CsAgBr₂ (P4/nmm) by r²SCAN -> total (electronic + ionic) dielectric constant 8.0
ZnAlSbTe (R3m), +2% [11̄00] uniaxial strain by r²SCAN -> total (electronic + ionic) dielectric constant 11.3